* Mg2Zr2Ti (space group I4/mmm), (110) surface, 8.5 Å film: HSE vacuum work function 3.61 eV
* Hf4Ti2CN5 (space group P3m1), neutral missing carbon atom (VC), 48-atom supercell, elemental reference states: r²SCAN formation energy E_f 2.34 eV